Calculations on Cd2ZnTe3 (space group Cc) with r2SCAN+rVV10 with independent particles and r2SCAN+rVV10's gap yield a high-frequency dielectric constant ε_∞ in the independent-particle approximation of 7.92 and a spread of the absorption onset energy E_onset between polarisations of 0.01 eV. Calculations on Ca2SnS4 (space group #62) with r2SCAN+rVV10 with independent particles and HSE06's gap yield a high-frequency dielectric constant ε_∞ in the independent-particle approximation of 4.58, an Abbe no. of 16.7 and an absorption coefficient at 589 nm of 0.00 per μm. With r2SCAN+rVV10 with independent particles and HSE06's gap, we obtain for SiClF2 (space group P-1) a high-frequency dielectric constant ε_∞ in the independent-particle approximation of 2.70, an Abbe no. of 6.3, a theoretical maximum solar cell efficiency for a film 500 nm thick of 5.4 % and an absorption coefficient at 589 nm of 0.00 per μm. Calculations on NaNbO2 (space group #194) with an independent-particle absorption spectrum (r2SCAN, shifted to HSE06's gap) yield a high-frequency dielectric constant ε_∞ in the independent-particle approximation of 7.30, a zero-frequency birefringence at the independent-particle level of 0.944, an index of refraction n(λ → ∞) at the independent-particle level of 2.70 and a computed offset of the absorption edge above E_g of 0.14 eV. Calculations on RbSn2F5 (space group #44) (gap: G0W0, wavelength: 240, thickness: 500) with r2SCAN+rVV10 with independent particles and G0W0's gap yield a high-frequency dielectric constant ε_∞ in the independent-particle approximation of 2.92. Calculations on NaAlSi2C3 (space group #194) with r2SCAN+rVV10 with independent particles and HSE06's gap yield a high-frequency dielectric constant ε_∞ in the independent-particle approximation of 6.20, an Abbe no. of 19.8, a spread of the absorption onset energy E_onset between polarisations of 0.64 eV, a theoretical maximum solar cell efficiency for a film 500 nm thick of 0.5 % and an absorption coefficient at 589 nm of 0.00 per μm. With r2SCAN+rVV10 with independent particles and HSE06's gap, we obtain for Mg2WTe2Cl4 (space group #156) a high-frequency dielectric constant ε_∞ in the independent-particle approximation of 6.90, a spread of the absorption onset energy E_onset between polarisations of 1.28 eV, a theoretical maximum solar cell efficiency for a film 500 nm thick of 33.5 % and an absorption coefficient at 589 nm of 5.78 per μm. With r2SCAN+rVV10 with independent particles and HSE06's gap, we obtain for Rb2Zn2AsP (space group #187) a high-frequency dielectric constant ε_∞ in the independent-particle approximation of 7.23, a spread of the absorption onset energy E_onset between polarisations of 1.60 eV, a theoretical maximum solar cell efficiency for a film 500 nm thick of 29.5 % and an absorption coefficient at 589 nm of 6.23 per μm. Calculations on Ti2Ir2ZnSn2 (space group #115) with an independent-particle absorption spectrum (r2SCAN, shifted to HSE06's gap) yield a high-frequency dielectric constant ε_∞ in the independent-particle approximation of 20.37, a zero-frequency birefringence at the independent-particle level of 0.124, an index of refraction n(λ → ∞) at the independent-particle level of 4.51, a spread of the absorption onset energy E_onset between polarisations of 0.09 eV and a computed offset of the absorption edge above E_g of 0.87 eV. Calculations on Li2CuVS4 (space group P-42m) with an independent-particle absorption spectrum (r2SCAN+rVV10, shifted to HSE06's gap) yield a high-frequency dielectric constant ε_∞ in the independent-particle approximation of 4.87, a zero-frequency birefringence at the independent-particle level of 0.253, an index of refraction n(λ → ∞) at the independent-particle level of 2.21, a spread of the absorption onset energy E_onset between polarisations of 0.08 eV and a computed offset of the absorption edge above E_g of 0.53 eV. Calculations on ZrOSe (space group #198) with r2SCAN with independent particles and HSE06's gap yield a high-frequency dielectric constant ε_∞ in the independent-particle approximation of 7.60, an Abbe no. of 12.7, a spread of the absorption onset energy E_onset between polarisations of 0.00 eV, a theoretical maximum solar cell efficiency for a film 500 nm thick of 0.6 % and an absorption coefficient at 589 nm of 0.00 per μm. With r2SCAN with independent particles and G0W0's gap, we obtain for As8O11 (space group #1) a high-frequency dielectric constant ε_∞ in the independent-particle approximation of 3.69, an Abbe no. of 24.7, a spread of the absorption onset energy E_onset between polarisations of 0.74 eV and an absorption coefficient at 230 nm of 14.27 per μm.